[rev-vdW-DF2] ZrMoS4 (space group P-6m2): lattice constant a = 3.357 Å, lattice constant c = 12.28 Å, density = 4.372 g/cm³, mean distance to the nearest neighbour = 2.495 Å
[AM05] F₁₀Ge₃Hf (space group No. 47): formation energy = -2.62 eV/atom
[DFT (LDA)] high-temperature hexagonal cesium copper trichloride (remark: doubtful: the smearing may have much effect on the result): magnetic moment = 0.19 μB/atom
[DFT-PBE] As₄Cu₃Mg₃ (space group No. 215), biaxially strained by +1% in the (001) plane: density = 4.537 g/cm³, mean distance to the nearest neighbour = 2.532 Å, shortest distance from Mg to its first shell of neighbours = 2.692 Å, longest distance from Mg to its first shell of neighbours = 2.975 Å, strain normal to the (001) plane = -1.200 %
[DFT (LDA)] H₄KN₂Rb (space group No. 6), -1.5% strain applied along the [100] axis: longest distance from K to its first shell of neighbours = 2.987 Å, mean transverse strain = 0.432 %
[DFT-PBE] GeNiPdSi (space group No. 25), external pressure of 3 GPa: density of states within about 0.2 eV of the Fermi level = 0.310 states/eV per atom, mean Fermi velocity = 6.149 10⁵ m/s
[DFT-PBEsol] Ni₅Pd₂ (space group No. 12), spin-paired calculation: density of states within about 0.2 eV of the Fermi level = 2.888 states/eV per atom, energy relative to the ferromagnetic start = 62.93 meV per Ni atom
[PET-OMat-S (machine-learned potential)] Co₂FeMn (space group No. 12) (remark: without LO-TO splitting): highest zone-center phonon = 308 cm-1
[DFT-PBE] LiPd (space group P-6m2): density of states within about 0.2 eV of the Fermi level = 0.327 states/eV per atom, mean Fermi velocity = 7.327 10⁵ m/s
[PET-OMat-S (machine-learned potential)] C₂NbSi (space group No. 186): bulk modulus = 184 GPa
[DFT-PBE] HfGe2SiO8 (space group P2): density = 6.804 g/cm³, mean distance to the nearest neighbour = 1.841 Å, lattice constant a = 4.542 Å, lattice constant b = 5.318 Å, lattice constant c = 4.860 Å, β of the conventional cell = 93.81 °
[BLYP] bismuth telluroiodide, 2D form, under an in-plane biaxial strain of +1%: energy relative to the unstrained cell = 1.311 meV/atom, mean in-plane stress, positive in tension = 0.313 N/m
[r²SCAN+D3(BJ)] Hf₂KLaO₆ (space group No. 121), +3% strain applied along the [001] axis: lowest optical phonon at the zone centre (negative if imaginary) = -55.75 cm⁻¹
[DFT-PBEsol] fcc cobalt: elastic Debye temperature = 538.8 K [measured: Debye temperature = 410 K (cubic)]
[WC] Fe3Co3Si2 (space group R3m) (remark: doubtful): density of states within about 0.2 eV of the Fermi level = 0.470 states/eV per atom, spin polarisation near the Fermi level = -6.87 %
[PBE+D3(BJ)] alpha-bismuth monoiodide, C2/m configuration 2 prior to optimization: shortest distance from Bi to another atom = 3.039 Å
[DFT-PBEsol] wurtzite Si₀.₅Ge₀.₅ (space group No. 186), biaxially strained by -1.6% in the (0001) plane: strain normal to the (0001) plane = 0.510 %
[rev-vdW-DF2] I₃S₂SbSn₂ (space group No. 63), +3% (010) biaxial strain, out-of-plane dimension fixed: energy relative to the unstrained cell = 12.29 meV/atom, mean in-plane stress, positive in tension = 2.050 GPa
[EAM (force field)] Mo₂W (space group No. 164), +1% (0001) biaxial strain, out-of-plane dimension fixed: energy relative to the unstrained cell = 6.549 meV/atom, mean in-plane stress, positive in tension = 6.508 GPa
[PBE+D3(BJ)] BrIO₂Sb₂ (space group No. 99): volume = 21.3 Å³/atom
[DFT-PBEsol] AgAl₃Cu₂O₆ (space group No. 12), biaxially strained by -1.5% in the (001) plane: volume = 10.1 Å³/atom
[MACE-MPA-0 (machine-learned potential)] MgHgH3F (space group Amm2), at 8 GPa: volume = 10.9 Å³/atom
[PET-OMAD-S (machine-learned potential)] ZrS2 (space group P63mc) (remark: doubtful: it includes the strain energy of another functional's geometry): formation energy = -1.59 eV/atom [measured: ZrS2 (α, P-3m1): formation enthalpy = -577.39 kJ/mol (298 K)]
[DFT (LDA)] GeIn₂Sb₂Te₇ (space group No. 156): formation energy = -0.18 eV/atom